Simulation summary

Calculations on the reaction Ru(C6H6)(chd)* + O* → Ru(cyclo[CCHCHCHCHCH])(chd)* + OH* on Ru(10-15) precovered with 5.9 O per nm² (1.69 nm² cell, chd: 1,3-cyclohexadiene) with r²SCAN+rVV10//rev-vdW-DF2 (remark: the same calculation in rev-vdW-DF2 missed its lab check on clean surfaces' barriers; the layer rearranges into a higher form than its reference, and a lower one may exist; the search may have missed a lower arrangement of the layer; the clean surface's cell may differ in width) yield a coverage-induced shift of the transition-state energy from its clean-surface value, both relative to the gas phase of 1.83 eV.
Calculations on the reaction Rh(C2H4)2(acac)* → Rh(CH3C(O)CHC(CH2)O)(C2H4)2* + H* on Rh(111) precovered with 6.4 CH3 per nm² (1.57 nm² cell, acac: acetylacetonate) with rev-vdW-DF2 (remark: this method missed its lab check on clean surfaces' barriers; the barrier may be too high, as the path starts above the reactants' lowest state; it binds differently on the clean surface) yield a coverage-induced shift of the transition-state energy from its clean-surface value, both relative to the gas phase of 2.13 eV.